{"compound": "O-site N near the a-Al2O3/a-InGaZnO4 interface", "system": "6.5 Å into the a-InGaZnO4 from interface 1", "method": "r²SCAN", "remark": "one site in one model; one charge is only metastable; includes a wider rearrangement of the stack; an unsure charge correction; its depth differs with its charge; the same calculation in HSE06 missed its lab check", "transition level above valence band of amorphous InGaZnO4 (+5/+4) [eV]": 2.77}
{"compound": "the aqueous cleavage of the Si-Ge bond of SiH2(GeH3)-GeH3 (a cluster model of SiGe) by OH⁻", "system": "6 further explicit waters, etchant at 1 mol/L, associative path", "method": "PBE0-D3(BJ)/SMD//B3LYP-D4", "remark": "this method missed its lab check; ωB97M-V's barriers for Ge and SiGe are far above those from measured etch rates", "Gibbs energy barrier at 25 °C (largest rise from the reactants or any minimum reached first) [kJ/mol]": 57.2, "log10 of the Eyring rate per bond in s⁻¹ (25 °C, 1 mol/L of etchant)": 2.8}
{"compound": "monoclinic HfO2", "space_group": "P2_1/c, No. 14", "system": "(La_{Hf} + Cu_{i}) complex, in the q = -2 charge state", "method": "r²SCAN", "remark": "such values missed their lab check", "initial-state O 1s binding-energy shift from the perfect crystal (one atom 3.3 Å from the defect's centre) [eV]": -0.55, "initial-state O 1s binding-energy shift from the perfect crystal (one atom 3.4 Å from the defect's centre) [eV]": -0.51, "initial-state O 1s binding-energy shift from the perfect crystal (one atom 3.5 Å from the defect's centre) [eV]": -0.68, "initial-state O 1s binding-energy shift from the perfect crystal (one atom 3.7 Å from the defect's centre, the lower in value of 2 sorts there) [eV]": -0.54, "initial-state O 1s binding-energy shift from the perfect crystal (one atom 3.7 Å from the defect's centre, the higher in value of 2 sorts there) [eV]": -0.33, "initial-state O 1s binding-energy shift from the perfect crystal (one atom 4.2 Å from the defect's centre) [eV]": -0.25}
{"compound": "reaction Al(C2H5)2(dmap)* → Al(C2H5)2* + dmap* on Al-terminated NiAl(100)", "system": "dmap: 1-dimethylamino-2-propoxide", "method": "harmonic transition-state theory on rev-vdW-DF2", "remark": "this method missed its lab check on barriers", "log10 of the forward rate constant in s⁻¹ (200 °C)": 9.3, "log10 of the forward rate constant in s⁻¹ (300 °C)": 10.0, "log10 of the forward rate constant in s⁻¹ (400 °C)": 10.5, "log10 of the backward rate constant in s⁻¹ (300 °C, per site at unit coverages)": 6.4, "log10 of the reaction probability per collision from the gas (300 °C)": 0.0}
{"compound": "ordered Hf0.5Zr0.5O2", "space_group": "Cmmm, No. 65", "system": "Ag_{Hf} center", "method": "DD-RSH-CAM", "zero phonon line (electron capture at charge -2) [eV]": 3.42, "relaxation energy (electron capture at charge -2) [eV]": 1.28, "mean phonon energy (electron capture at charge -2) [meV]": 72, "lower bound on the Huang Rhys factor (electron capture at charge -2)": 17.7, "classical barrier to nonradiative capture (electron capture at charge -2) [eV]": 0.90, "emission peak if radiative (electron capture at charge -2) [eV]": 2.14}
{"compound": "bare MgO(100) surface", "system": "reaction Mg* + 2 HCl(g) + en(g) → Mg vacancy holding 2 H + MgCl2(en)(g) (en = ethylenediamine) at a top Mg atom (originally bonded to 5 O), in-plane supercell area: 1.41 nm2", "method": "ωB97M-V//r²SCAN+rVV10", "remark": "not checked against measurements", "overall reaction energy per atom removed [eV]": -1.18}
{"compound": "ZrN", "space_group": "Fm-3m", "system": "in shear on (110) along [001], other stresses relaxed", "method": "r²SCAN", "volume change (at 21% shear strain) [%]": 0.0, "volume change (at 24.5% shear strain) [%]": 0.1, "volume change (at 28% shear strain) [%]": 0.1, "volume change (at 31.5% shear strain) [%]": 0.3}
{"compound": "single Ru adatom at an A step (with a square microfacet), with Si in every third site of its edge, of Ru(0001)", "method": "transition-state theory on RPBE with PBEsol's prefactor", "remark": "the same calculation in r2SCAN+rVV10 missed its lab check on barriers; functionals disagree on its spin; the added element's arrangement is assumed", "rate per path of hopping on the terrace (25 °C) [s⁻¹]": 19, "rate per path of hopping on the terrace (100 °C) [s⁻¹]": 3400, "rate per path of hopping on the terrace (250 °C) [s⁻¹]": 1.3e+06, "rate per path of hopping on the terrace (400 °C) [s⁻¹]": 3.4e+07}
{"compound": "the gas-phase ligand exchange PtCl2(CO)2 + In(CH3)3 → Pt(CH3)Cl(CO)2 + In(CH3)2Cl", "method": "ωB97M-V//ωB97X-D3(BJ)", "remark": "not checked against measurements", "activation enthalpy at 298 K (from separated reactants, singlet path) [kJ/mol]": 22.5}
{"compound": "Hf–O bond cleavage in the hafnium silicate cluster model HfF3–OSi(OH)3 by HF with H3O⁺ in aqueous solution", "system": "pathway via initial coordination of the entering group to the metal, an alternative to the lowest one located, 3 additional explicit waters, preassembled etchant at 1 mol/L", "method": "ωB97M-V/C-PCM//B3LYP-D4", "remark": "this method missed its lab check; the metal has fewer neighbors than in many solids, so may react far more easily than its film; the metal may hold too few waters; ωB97M-V's barriers on metals are below measured ones; forms with a further bridge, which can be much lower, were left out", "Gibbs energy barrier at 25 °C (largest rise from the reactants or any minimum reached first) [kJ/mol]": 24.5}
{"compound": "gas-phase oxidative addition Pt(CH3)2(cod) + HBr → PtH(CH3)2(cod)Br", "system": "cod: 1,5-cyclooctadiene", "method": "ωB97M-V//ωB97X-D3(BJ)", "remark": "this method missed its lab check on activation energies", "activation enthalpy at 298 K (from separated reactants, singlet path) [kJ/mol]": 72.6}
{"compound": "a-InZnO (In:Zn = 1:1)", "system": "Zn atom (bonded to 4 O; 2.32 Å from the defect) at an O vacancy holding one H (charge +1; as H on metal; the missing O was bonded to 2 In and 2 Zn; nearest metals Zn at 1.9 Å, In at 2.1 Å, In at 2.2 Å, Zn at 2.3 Å and Zn at 3.0 Å)", "method": "HSE06 on r²SCAN geometries", "remark": "such values missed their lab check; a learned potential made the glass", "quadrupole coupling C_Q of ⁶⁷Zn [MHz]": -18.6}
{"compound": "Si0.5Ge0.5(100)-(2×1), with one Cl on each dimer atom", "system": "etch step (*Si)GeCl3 + Cl(g) → *Si• + GeCl4(g) (Cl• breaking the last Ge-Si back bond, from the Ge side; once the site has reacted with 2 Cl2), at a site where one Ge atom starts bonded to Cl at 2.17, Cl at 2.17, Cl at 2.17, Si at 2.52 Å, 1.22 nm² cell", "method": "transition-state theory on HSE06-D3(BJ)//r²SCAN+rVV10", "remark": "this method missed its lab check on barriers; includes the strain of a crowded layer; one random arrangement of the alloy; semilocal DFT tends to lower or remove radicals' barriers; without the halogen atom's spin-orbit coupling", "log10 of the rate of crossing the barrier in s⁻¹ (from the gas at 1 Torr, per free site, 25 °C)": 1.0, "log10 of the rate of crossing the barrier in s⁻¹ (from the gas at 1 Torr, per free site, 250 °C)": 2.4, "log10 of the rate of crossing the barrier in s⁻¹ (from the gas at 1 Torr, per free site, 600 °C)": 3.2}
{"compound": "rutile GeO2", "space_group": "P42/mnm", "system": "Hg on Ge's site, charge -1, spin 1/2, about D2h symmetry, nucleus: Ge with 6 O at 1.85 to 1.90 Å, 3.45 Å from the atom with the most spin, mean of 4 alike", "method": "PBEsol on HSE06 geometries", "remark": "the isotropic part lacks core polarization", "isotropic ⁷³Ge hyperfine coupling a [MHz]": -0.08, "axial ⁷³Ge hyperfine coupling b (A∥ = a + 2b) [MHz]": -0.17}
{"compound": "gaseous Pt(cod)I2", "system": "cod: 1,5-cyclooctadiene", "method": "ωB97X-D3(BJ)", "dipole moment [D]": 8.47}
{"compound": "amorphous In-Ga-Zn oxide (In:Ga:Zn = 1:3:6)", "system": "O atom (bonded to 4 Zn; 2.75 Å from the defect) at an O vacancy with one H 2.5 Å away (charge -1; as H on metal; the missing O was bonded to 1 Ga and 2 Zn; the metals nearest to the vacant site are Zn at 1.3 Å, Ga at 1.7 Å, Ga at 2.8 Å, Zn at 2.9 Å and Zn at 3.4 Å)", "method": "r²SCAN", "remark": "such values missed their lab check; a learned potential made the glass; metals trap two of the electrons, and in HSE06 such forms are almost never as stable as charge +1", "quadrupole coupling C_Q of ¹⁷O [MHz]": 2.81, "field-gradient asymmetry η": 0.86}
{"compound": "the aqueous cleavage of the In-As bond of In(OH)2(H2O)-AsH2 (a cluster model of InAs) by OH⁻", "system": "3 further explicit waters, etchant at 1 mol/L, hydrolysis", "method": "ωB97M-V/C-PCM//B3LYP-D4", "remark": "this method missed its lab check; includes the metal's uptake of water; the metal may hold too few waters", "Gibbs energy of the first transition state relative to the separated reactants (In-As breaks, 25 °C) [kJ/mol]": 37.1}
{"compound": "the reaction Sc(cyclo[C(CH2)CHCHCHCH])* → Sc* + cyclo[C(CH2)CHCHCHCH]* on Sc/Si-terminated ScSi(010) (axes c < a < b)", "method": "r²SCAN+rVV10//rev-vdW-DF2", "remark": "the same calculation in rev-vdW-DF2 missed its lab check", "activation barrier from the adsorbed reactant [eV]": 1.81}
{"compound": "α-quartz SiO2(10-10) with 7.6 vicinal silanols per nm²", "system": "etch step (*O)SiF3 + HF(g) + HF(g) → *OH + HF(g) + SiF4(g) (HF breaking the last Si-O back bond, with a second HF as the proton's relay; once the site has reacted with 2 HF), 1.31 nm² cell", "method": "HSE06-D3(BJ)//r²SCAN+rVV10", "remark": "not checked against measurements", "co-adsorption energy of both molecules before reaction (negative if bound) [eV]": -1.10, "reaction energy (from the separated reactants to the separated products) [eV]": -0.20, "reaction energy (from the separated reactants to the adsorbed products, before desorption) [eV]": -0.71, "desorption energy of both gaseous products [eV]": 0.51}
{"compound": "bare Ta(110)", "system": "C atom (bonded to H and 2 C, and to 2 Ta of the surface; C-C 1.45 to 1.50 Å, C-surface Ta 2.35 to 2.42 Å) of intact adsorbed pyridine, coverage 0.81 per nm²", "method": "r²SCAN on r²SCAN+rVV10 geometries", "Bader charge of C (ground state) [e]": -0.40, "Bader charge of C (with the core hole, counting its charge) [e]": -1.28, "adsorbate's gain of Bader electrons with the core hole (which overstates the charge transfer)": 0.78}
{"compound": "SiHCl2 on the Ni-precovered (7.8 atoms nm⁻²), Ni/Si-terminated NiSi(111) surface", "system": "periodic surface cell of 1.16 square nanometres", "method": "optB88-vdW//rev-vdW-DF2", "remark": "the same calculation in rev-vdW-DF2 missed its lab check on clean surfaces; an adsorbed state may be short-lived", "formation energy (against HCl(g), SiH4(g) and H2(g)) [eV]": -3.47, "change in adsorption energy from the clean surface (positive if weaker) [eV]": -0.71}
{"compound": "a-InZnO (In:Zn = 1:5)", "system": "In atom (bonded to 5 O; to 6 O without the defect; 3.78 Å from the defect) at interstitial H (charge -1; as a hydroxyl; nearest metals Zn at 2.3 Å, Zn at 2.3 Å, Zn at 2.6 Å, In at 2.6 Å and In at 2.6 Å)", "method": "r²SCAN", "remark": "not checked against measurements; a learned potential made the glass; metals trap two of the electrons, and in HSE06 such forms are almost never as stable as charge +1; without the cell's charged background, about 0.2 eV higher per unit of positive charge; with the core hole its sign may differ", "initial-state In 1s binding-energy shift (relative to its element's mean in the defect-free film) [eV]": 0.00, "initial-state In 1s binding-energy shift (relative to the same atom without the defect) [eV]": 0.41}
{"compound": "Ga2O3 (amorphous)", "system": "O atom (bonded to 3 Ga; 3.24 Å from the defect) at an O vacancy (charge +2; the missing O was bonded to 3 Ga; nearest metals Ga at 2.4 Å, Ga at 2.5 Å, Ga at 2.7 Å, Ga at 3.1 Å and Ga at 3.7 Å)", "method": "r²SCAN", "remark": "such values missed their lab check; a learned potential made the glass; includes a lasting rearrangement of the glass", "quadrupole coupling C_Q of ¹⁷O [MHz]": 6.01, "field-gradient asymmetry η": 0.49}
{"compound": "amorphous Ga-Zn oxide (Ga:Zn = 5:1)", "system": "Ga atom (bonded to 4 O; 3.61 Å from the defect) at an O vacancy with one H 3.9 Å away (charge -1; as H on metal; the missing O was bonded to 2 Ga and 2 Zn; the metals nearest to the vacant site are Ga at 1.4 Å, Ga at 1.7 Å, Ga at 2.1 Å, Ga at 3.0 Å and Ga at 3.6 Å)", "method": "HSE06 on r²SCAN geometries", "remark": "such values missed their lab check; a learned potential made the glass; metals trap two of the electrons; the sign means little, as η is near 1", "quadrupole coupling C_Q of ⁷¹Ga [MHz]": -7.5}